[r²SCAN] iridium platinum boride IrPtB in P21/m: real relative permittivity (n² − k²) at 633 nm = -11, ε2 at 633 nm = 18
[r²SCAN+rVV10 shifted to the HSE06 gap] potassium scandium plutonium telluride K2ScPuTe4 in P2/m: calculated absorption edge offset above Eg = 0.24 eV, direct-transition absorption onset at α = 10 × 10⁴ cm⁻¹ = 2.58 eV, direct absorption coefficient at 589 nm = 1.3 per μm, η_max of an ideal 0.5 μm thick solar cell (direct transitions only) = 20.8 %